First-principles data

NbPtAl [Cmcm], (100) surface plane by r2SCAN meta-GGA -> work function 4.41 eV
K6Fe6SnSi17O48 [P1] by r2SCAN+U -> bulk modulus 53 GPa
Y2MoN4 [Pnma] by HSE06 hybrid DFT -> formation energy -1.28 eV/atom
Cs2ZnSnSe4 [P2/c] by r2SCAN+rVV10 -> density 4.59 g/cm³, energy above competing phases 9 meV/atom, cohesive energy 3.22 eV/atom
CrB-type YGe [Cmcm] by r2SCAN meta-GGA -> density 5.90 g/cm³, energy above competing phases -37 meV/atom, cohesive energy 4.98 eV/atom, states at Fermi level 0.44 per eV per atom
Cu3RuO6 [R-3] by r2SCAN meta-GGA -> bulk modulus 172 GPa
Y5GaTe4 [C2/m] by r2SCAN+rVV10 -> density 5.96 g/cm³, energy above competing phases 8 meV/atom, cohesive energy 4.94 eV/atom, states at Fermi level 0.34 per eV per atom
TiTa3S6 [P6322], (0001) surface, slab: large by r2SCAN meta-GGA -> adsorption energy of H by r2SCAN -0.55 eV, adsorption energy of OH by r2SCAN -2.40 eV, adsorption energy of H less that of OH by r2SCAN 1.85 eV
NiGe64 [R-3m], H interstitial defect by r2SCAN, against HSE06's band edges -> defect's donor level, below the conduction-band bottom 0.37 eV, defect's deepest level, from the nearer band edge 0.11 eV, defect's acceptor level, above the valence-band top 0.11 eV, formation energy of interstitial H⁺ at the valence-band top 1.67 eV
Mn4Se3Br2 [P-3m1] by HSE06 hybrid DFT -> calculated least direct gap 1.22 eV
KZr2N3 [P-3m1], temperature: 300, doping: 20 by scattering in proportion to the density of states in r2SCAN with spin-orbit coupling -> Seebeck coefficient with 10²⁰ electrons per cm³ at 300 K, with scattering in proportion to the density of states -147 μV/K, Seebeck coefficient with 10²⁰ holes per cm³ at 300 K, with scattering in proportion to the density of states 118 μV/K
CuIn31P31I [R3m] by DFT (PBEsol) -> formation energy -0.20 eV/atom
Sn2(BF4)F3 [Pnma] by r2SCAN+rVV10 -> bulk modulus 21 GPa
YMg3N3 [P-31m] by r2SCAN meta-GGA -> volume 13.4 Å³/atom
Hf2V3N5 [C2/m], (100) surface plane by r2SCAN meta-GGA -> work function 3.32 eV
C6Cl6 [P21/c], B on C's site by r2SCAN+rVV10, against HSE06's band edges -> defect's donor level, below the conduction-band bottom 4.33 eV, defect's acceptor level, above the valence-band top 2.22 eV, defect's deepest level, from the nearer band edge 2.22 eV, peak energy of the acceptor's emission 2.09 eV, defect's classical barrier to capture 7.17 eV